formula, case, method, remark, maximum cross-section σ_max of the 1st of 3 O K-edge absorption peaks [Mb], σ_abs at O K-edge peak 2 of 3 [Mb], photoabsorption cross-section σ at the 3rd of 3 O K-edge peaks [Mb]
amorphous InGaZnO4 cooled from the melt at 270 K/ps, "O atom (of a hydroxyl; neighbours Ga at 2.02 Å (which has 5 O), Zn at 2.07 Å (5 O), In at 2.23 Å (5 O); H at 0.974 Å; 0.97 Å from the defect) at interstitial H (charge +1; as a hydroxyl; nearest metals Zn at 2.6 Å, Ga at 2.7 Å, In at 2.7 Å, Zn at 2.7 Å and Zn at 2.8 Å), smeared by 1 eV, energy axis anchored to the peak position measured for ZnO", r2SCAN with a full core hole, not checked against measurements; a learned potential made the glass, 1.21, 1.15, 0.42